{"compound": "perovskite calcium ferrate(IV)", "space_group": "Pnma, no. 62", "system": "double counting: following, bands: pbesol, kelvin: 600", "method": "PBEsol+DMFT at 600 K", "resistivity's change with a tenth of the assumed scattering rate [%]": 5, "paramagnet's power factor at 600 K by DMFT [μW/(cm K²)]": 0.0, "paramagnet's electronic thermal conductivity at 600 K by DMFT [W/(m K)]": 2.7}
{"compound": "FeMn3Si4", "space_group": "R3, no. 146", "method": "r²SCAN+DMFT at 600 K with a fixed double counting", "resistivity's change with a tenth of the assumed scattering rate [%]": 40, "electrons' thermal conductivity at 600 K by DMFT [W/(m K)]": 7.16}
{"compound": "Sr4Cu3Mn2O4S4", "space_group": "Ibam", "method": "PBEsol+DMFT at 600 K", "resistivity's change with a tenth of the assumed scattering rate [%]": 6, "paramagnet's electronic thermal conductivity at 600 K by DMFT [W/(m K)]": 0.7, "paramagnet's power factor at 600 K by DMFT [μW/(cm K²)]": 0.0}
{"compound": "AlFeZr", "space_group": "Amm2, no. 38", "method": "r²SCAN+DMFT at 600 K with a fixed double counting", "resistivity's change with a tenth of the assumed scattering rate [%]": 17, "electrons' thermal conductivity at 600 K by DMFT [W/(m K)]": 11.2}
{"compound": "NbFeGe", "space_group": "P-62m", "method": "r²SCAN+DMFT at 600 K with a fixed double counting", "resistivity's change with a tenth of the assumed scattering rate [%]": 22, "paramagnet's power factor at 600 K by DMFT [μW/(cm K²)]": 0.1, "paramagnet's electronic thermal conductivity at 600 K by DMFT [W/(m K)]": 8.0}
{"compound": "η-Co3NW3", "method": "r²SCAN+DMFT at 600 K with a fixed double counting", "resistivity's change with a tenth of the assumed scattering rate [%]": 54}
{"compound": "Ru8Os", "space_group": "I4/mmm", "method": "r²SCAN+DMFT at 600 K with a fixed double counting", "resistivity's change with a tenth of the assumed scattering rate [%]": 86}
{"compound": "CoPt3", "space_group": "Pm-3m", "method": "r²SCAN+DMFT at 600 K with a fixed double counting", "resistivity's change with a tenth of the assumed scattering rate [%]": 57}
{"compound": "FeMnP2", "space_group": "Pmc21, no. 26", "method": "r²SCAN+DMFT at 600 K with a fixed double counting", "resistivity's change with a tenth of the assumed scattering rate [%]": 25, "paramagnet's electronic thermal conductivity at 600 K by DMFT [W/(m K)]": 7.7}
{"compound": "NiIrO4", "space_group": "Cmmm", "method": "r²SCAN+DMFT at 600 K", "resistivity's change with a tenth of the assumed scattering rate [%]": 62}
{"compound": "MnOs", "space_group": "Pmma, no. 51", "method": "r²SCAN+DMFT at 600 K with a fixed double counting", "resistivity's change with a tenth of the assumed scattering rate [%]": 70}
{"compound": "BFeW", "space_group": "Pnma, no. 62", "method": "r²SCAN+DMFT at 600 K with a fixed double counting", "resistivity's change with a tenth of the assumed scattering rate [%]": 36, "paramagnet's electronic thermal conductivity at 600 K by DMFT [W/(m K)]": 15.4}
{"compound": "FeGaMn", "space_group": "P63/mmc, no. 194", "system": "double counting: fixed, bands: r2scan, kelvin: 600", "method": "r²SCAN+DMFT at 600 K with a fixed double counting", "resistivity's change with a tenth of the assumed scattering rate [%]": 7, "paramagnet's power factor at 600 K by DMFT [μW/(cm K²)]": 0.4, "paramagnet's electronic thermal conductivity at 600 K by DMFT [W/(m K)]": 9.2}
{"compound": "Co4Mn3Si", "space_group": "I4/mmm, no. 139", "system": "double counting: fixed, bands: r2scan, kelvin: 600", "method": "r²SCAN+DMFT at 600 K with a fixed double counting", "resistivity's change with a tenth of the assumed scattering rate [%]": 5, "paramagnet's power factor at 600 K by DMFT [μW/(cm K²)]": 0.7, "paramagnet's electronic thermal conductivity at 600 K by DMFT [W/(m K)]": 9.2}
{"compound": "Ga4Mn3Ni9", "space_group": "Pm-3m, no. 221", "method": "r²SCAN+DMFT at 600 K with a fixed double counting", "resistivity's change with a tenth of the assumed scattering rate [%]": 42, "paramagnet's power factor at 600 K by DMFT [μW/(cm K²)]": 0.4, "paramagnet's electronic thermal conductivity at 600 K by DMFT [W/(m K)]": 18.4}
{"compound": "HfMn2Ga5", "space_group": "I4/mmm", "method": "r²SCAN+DMFT at 600 K with a fixed double counting", "resistivity's change with a tenth of the assumed scattering rate [%]": 3, "paramagnet's power factor at 600 K by DMFT [μW/(cm K²)]": 0.0, "electrons' thermal conductivity at 600 K by DMFT [W/(m K)]": 9.4}
{"compound": "Co2FeSn3", "space_group": "Pmma, no. 51", "method": "r²SCAN+DMFT at 600 K with a fixed double counting", "resistivity's change with a tenth of the assumed scattering rate [%]": 44, "paramagnet's electronic thermal conductivity at 600 K by DMFT [W/(m K)]": 15.7}
{"compound": "MnTi3", "space_group": "Fm-3m, no. 225", "system": "double counting: fixed, bands: r2scan, kelvin: 600", "method": "r²SCAN+DMFT at 600 K with a fixed double counting", "resistivity's change with a tenth of the assumed scattering rate [%]": 80}
{"compound": "Ca4Cu3Mn2O4S4", "space_group": "Ibam", "method": "PBEsol+DMFT at 600 K", "resistivity's change with a tenth of the assumed scattering rate [%]": 7, "paramagnet's electronic thermal conductivity at 600 K by DMFT [W/(m K)]": 0.7, "paramagnet's power factor at 600 K by DMFT [μW/(cm K²)]": 0.0}
{"compound": "Bi5O12Ru2", "space_group": "C2/m, no. 12", "system": "j: 0.9, double counting: following, bands: r2scan, kelvin: 600", "method": "r²SCAN+DMFT at 600 K with J = 0.9 eV", "resistivity's change with a tenth of the assumed scattering rate [%]": 10, "paramagnet's electronic thermal conductivity at 600 K by DMFT [W/(m K)]": 0.3}
{"compound": "Al5Mn4Ru", "space_group": "P4/m, no. 83", "method": "r²SCAN+DMFT at 600 K with a fixed double counting", "resistivity's change with a tenth of the assumed scattering rate [%]": 5, "paramagnet's power factor at 600 K by DMFT [μW/(cm K²)]": 0.1, "paramagnet's electronic thermal conductivity at 600 K by DMFT [W/(m K)]": 10.2}
{"compound": "Mo3Fe3C", "space_group": "Fd-3m", "method": "r²SCAN+DMFT at 600 K with a fixed double counting", "resistivity's change with a tenth of the assumed scattering rate [%]": 25, "paramagnet's electronic thermal conductivity at 600 K by DMFT [W/(m K)]": 18.0}
{"compound": "ErMn2Ge2", "space_group": "I4/mmm", "method": "r²SCAN+DMFT at 600 K with a fixed double counting", "resistivity's change with a tenth of the assumed scattering rate [%]": 0.00, "paramagnet's power factor at 600 K by DMFT [μW/(cm K²)]": 0.1, "paramagnet's electronic thermal conductivity at 600 K by DMFT [W/(m K)]": 5.3}
{"compound": "AlFe3Tb2", "space_group": "P21, no. 4", "system": "double counting: fixed, bands: r2scan, kelvin: 600", "method": "r²SCAN+DMFT at 600 K with a fixed double counting", "resistivity's change with a tenth of the assumed scattering rate [%]": 9, "paramagnet's electronic thermal conductivity at 600 K by DMFT [W/(m K)]": 9.0}
{"compound": "Co2GeMn", "space_group": "Fm-3m, no. 225", "system": "j: 0.2, double counting: fixed, bands: r2scan, kelvin: 600", "method": "r²SCAN+DMFT at 600 K with J = 0.2 eV and a fixed double counting", "resistivity's change with a tenth of the assumed scattering rate [%]": 36, "paramagnet's electronic thermal conductivity at 600 K by DMFT [W/(m K)]": 16.5}
{"compound": "antiperovskite manganese nickel nitride", "space_group": "Pm-3m, no. 221", "method": "r²SCAN+DMFT at 600 K with a fixed double counting", "resistivity's change with a tenth of the assumed scattering rate [%]": 1, "paramagnet's power factor at 600 K by DMFT [μW/(cm K²)]": 0.0, "paramagnet's electronic thermal conductivity at 600 K by DMFT [W/(m K)]": 8.0}
{"compound": "La4Ni3O10", "space_group": "Cmce", "method": "r²SCAN+DMFT at 600 K", "resistivity's change with a tenth of the assumed scattering rate [%]": 17, "paramagnet's electronic thermal conductivity at 600 K by DMFT [W/(m K)]": 2.2, "paramagnet's power factor at 600 K by DMFT [μW/(cm K²)]": 1.0}
{"compound": "B20 manganese monosilicide", "space_group": "P213, no. 198", "system": "j: 1.1, double counting: fixed, bands: r2scan, kelvin: 600", "method": "r²SCAN+DMFT at 600 K with J = 1.1 eV and a fixed double counting", "resistivity's change with a tenth of the assumed scattering rate [%]": 5, "paramagnet's electronic thermal conductivity at 600 K by DMFT [W/(m K)]": 6.5}
{"compound": "Ga4Mn3", "space_group": "C2/m, no. 12", "method": "r²SCAN+DMFT at 600 K with a fixed double counting", "resistivity's change with a tenth of the assumed scattering rate [%]": 1, "paramagnet's power factor at 600 K by DMFT [μW/(cm K²)]": 0.0, "paramagnet's electronic thermal conductivity at 600 K by DMFT [W/(m K)]": 8.2}
{"compound": "Al6Fe6Sc", "space_group": "Immm, no. 71", "method": "r²SCAN+DMFT at 600 K with a fixed double counting", "resistivity's change with a tenth of the assumed scattering rate [%]": 9, "paramagnet's power factor at 600 K by DMFT [μW/(cm K²)]": 0.0, "paramagnet's electronic thermal conductivity at 600 K by DMFT [W/(m K)]": 10.9}
{"compound": "Fe5Pd", "space_group": "P4/mmm, no. 123", "system": "double counting: fixed, bands: r2scan, kelvin: 600", "method": "r²SCAN+DMFT at 600 K with a fixed double counting", "resistivity's change with a tenth of the assumed scattering rate [%]": 6, "paramagnet's power factor at 600 K by DMFT [μW/(cm K²)]": 0.2, "paramagnet's electronic thermal conductivity at 600 K by DMFT [W/(m K)]": 16.4}
{"compound": "Fe3Ir", "space_group": "P4/mmm, no. 123", "method": "r²SCAN+DMFT at 600 K with a fixed double counting", "resistivity's change with a tenth of the assumed scattering rate [%]": 11, "paramagnet's power factor at 600 K by DMFT [μW/(cm K²)]": 0.1, "paramagnet's electronic thermal conductivity at 600 K by DMFT [W/(m K)]": 20.2}